Compound, Space group, Theory, ΔH_f [eV/atom], measured
ZrPt2Au, I4/mmm, DFT-r2SCAN, -0.91, -
CsLuP2Se7, #5, r2SCAN+rVV10, -0.82, -
La2MgAl, #225, DFT-r2SCAN, -0.27, -
La2MgPd3Si4, #115, DFT-r2SCAN, -0.84, -
Ag3MnBr7, #8, r2SCAN+U+rVV10, -0.51, -
Y4SiPS2, #10, DFT-r2SCAN, -1.88, -
C20H42S2, P-1, r2SCAN+rVV10, -0.17, -
AgCuSbS4, #74, DFT-r2SCAN, -0.16, -
Cs2CuCdCl6, #139, r2SCAN+rVV10, -1.66, -
ScAu3Zn2, #164, DFT-r2SCAN, -0.49, -
KLaMnWO6, P21, r2SCAN+U, -2.71, -
BiCuS2, Pm, DFT-r2SCAN, -0.31, "BiCuS2 (Pnma): formation enthalpy -138.2 kJ/mol, or -0.3581 eV/atom (298 K, EMF)"
Ra2US4, #55, r2SCAN+rVV10, -2.13, -
Sr3PdBi2, Pnma, r2SCAN+rVV10, -1.01, -
Ti2CoPt2CuAl2, #115, DFT-r2SCAN, -0.82, -
Sc2Ir5GaB2, #127, DFT-r2SCAN, -0.91, -
Mg2RhB6, #55, DFT-r2SCAN, -0.30, -
Rb3LaPm2S6, C2/m, r2SCAN+rVV10, -2.16, -
KGaPu2Cl8, #10, r2SCAN+rVV10, -2.16, -
PdAgSb6, C2/m, r2SCAN+rVV10, -0.05, -
L12 La3In, -, DFT-r2SCAN, -0.39, -
La2NiAg3, Pmm2, DFT-r2SCAN, -0.24, -
MgFeGe2O6, #14, r2SCAN+U, -2.09, -
Ni2(O3)(SO4), #31, r2SCAN+U, -0.92, -